When MgZn5S6 [P31m] is calculated with PET-OMat-S (machine-learned potential), the volume per atom is 20.7 Å^3/atom.

We ran revPBE on a Ge-for-Si substitution in α-ThSi2-type lanthanum disilicide (site fraction 1/20) and found that its mean density of states in a window of roughly ±0.4 eV centred on EF is 0.489 states/eV per atom.

When the neutral Li interstitial in rock-salt magnesium oxide (O-rich case, periodic cell with 54 atoms) is calculated with LDA, the formation energy E_f is 5.27 eV.

We ran PBEsol on the (112̄0) facet of delafossite PdCoO₂ (thickness t = 5.7 Å) and found that its mean density of states in a window of roughly ±0.2 eV centred on EF is 0.776 states/eV per atom.

When a thin (100)-oriented layer of RuCoSi₂ (≈9 Å thick, Ru → Pt substitution at the outermost Ru sites) is calculated with LDA, the magnetic moment per atom is 0.00 Bohr magnetons per atom.

We ran PBE on the (0001) facet of WCoAl [P3₁12] (thickness t = 4.3 Å) and found that its mean density of states in a window of roughly ±0.2 eV centred on EF is 0.684 states/eV per atom.

When Na₂Li₄MnCl₈ [I4/mmm] is calculated with PBE (remark: doubtful), the effective mass of electrons is 6.57 m₀.

When HfWC [P3m1] is calculated with PBEsol, the volume per atom is 13.8 Å^3/atom.

When a Sb-for-Se substitution in WMoS₃Se [R3m] ((0001) biaxial strain ε∥ = -1.5% (ordered-cell indexing), 1 of 4 sublattice sites) is calculated with HSE06 (remark: doubtful), the total magnetization of the cell is 0.000 Bohr magnetons and the maximum spin magnetic moment on a single atom is 0.000 Bohr magnetons.

We ran r2SCAN on TiNbRu₂ [P4/mmm] and found that its mean density of states in a window of roughly ±0.2 eV centred on EF is 0.670 states/eV per atom and its Fermi velocity averaged over the Fermi surface is 3.820 10⁵ m/s.

When Mo₄S₃Te₄Se [Pm] is calculated with rev-vdW-DF2, the effective mass of electrons is 0.59 m₀.

We ran r2SCAN+rVV10 on a two-dimensional crystal of BiSbTe₃ [R3m] (layer count 1) and found that its calculated minimum direct band gap is 1.206 eV.

When ZrTiN [Cmmm] is calculated with PBEsol, the a is 6.948 Å, the unit-cell edge length b is 7.610 Å, the lattice constant c is 3.143 Å, the calculated density is 6.119 g/cm3, the mean nearest-neighbour distance is 2.136 Å and the minimum nearest-neighbour distance is 2.090 Å.

When cubic cesium tin iodide [Pm3̄m] is calculated with optB88-vdW, the calculated electronic band gap is 0.64 eV.

When Ta₄Nb₄SiCN₄ [C222] is calculated with MACE-MPA-0 (machine-learned potential), the arithmetic mean of the Voigt and Reuss shear moduli is 58.84 GPa, the Young's modulus (Voigt–Reuss–Hill average) is 164.1 GPa, the max. Γ phonon freq. (computed cell) is 712.0 cm-1 and the enthalpy of mixing ΔH_mix from the I4̄m2 end members Ta₂Nb₂CN₂ and Ta₂Nb₂SiN₂ is -18.63 meV atom⁻¹.

When a P-for-Se substitution (site 2 of 4) in ordered In₀.₇₅Ga₀.₂₅Se [P3m1] (site fraction 1/16) is calculated with PBE+D3(BJ) (remark: doubtful: the moment doesn't fit the electron count, so bands are partly filled on this k-mesh), the total magnetization of the cell is 0.556 Bohr magnetons and the maximum spin magnetic moment on a single atom is 0.056 Bohr magnetons.

When AuSbTe₂ [R3m] is calculated with PET-MAD-S 1.6 (machine-learned potential), the lowest Γ-point phonon frequency excluding acoustic modes (imaginary reported as negative) is 60.13 cm-1.

When a two-dimensional crystal of CuSnO₂ [P4mm] (layer count 1) is calculated with LDA, the cleavage energy Ecl is 0.46 J/m².

When a neutral Ta vacancy in Al2TaNbO8 [Pnc2] (48-atom cell, from the pure elements) is calculated with PBE, the formation energy E_f is 17.31 eV.

We ran PBEsol on ordered LaBr₀.₅Cl₂.₅ [Pm] and found that its mean electronic dielectric constant ε∞ is 4.051 and its isotropically averaged refractive index n(λ → ∞) is 2.013.

We ran WC on B11 TiAg and found that its mean density of states in a window of roughly ±0.4 eV centred on EF is 0.551 states/eV per atom.

We ran rigid-ion Morse (force field) on Sr3Ca2O5 [C2/m] and found that its incompressibility is 89 GPa.

We ran PBE0@PBE on a neutral Cd-on-Se antisite in Cd₃SeTe₂ [P3m1] (cell size N_atoms = 24) (remark: doubtful: the step to a band edge, which was taken from another method's bands, may not hold here) and found that its calculated energy of the lowest unoccupied state relative to the highest occupied state is 0.349 eV.

We ran PBEsol on the (112̄0) facet of lanthanum yttrium oxide (LaYO₃) [P3m1] (thickness t = 7.6 Å) and found that its specific surface energy is 1.15 J/m².

We ran LDA on alpha-cadmium sulfate and found that its calculated minimum direct band gap is 3.306 eV.

When the (110) facet of zinc-blende aluminum arsenide [F4̄3m] (thickness t = 16.2 Å) is calculated with PBE, the specific surface energy is 0.71 J/m².

We ran WC on orthorhombic nickel germanide and found that its mean density of states in a window of roughly ±0.2 eV centred on EF is 0.312 states/eV per atom.

We ran PBE on TaMoS₂Se₂ [P3m1] (with -1.5% equibiaxial strain applied parallel to (0001)) and found that its mean density of states in a window of roughly ±0.4 eV centred on EF is 0.360 states/eV per atom.

We ran PBE on the (100) surface of CdHg4Se5 [I-4m2] (6.6 Å film) and found that its conduction band minimum below the vacuum level is 4.65 eV.

When a neutral O interstitial in In3GaN4 [P63mc] (32-atom cell, from the pure elements) is calculated with PBEsol (remark: doubtful: it includes the strain energy of another functional's geometry), the formation energy E_f is 1.19 eV.

We ran LDA on WMoSe₂Te₂ [Pm] (remark: doubtful: it includes the strain energy of another functional's geometry) and found that its formation energy is -0.36 eV per atom.

When W₂MoS₃Se₃ [Cm] is calculated with PBE+D3(BJ) (remark: doubtful), the effective mass of electrons is 0.55 m₀.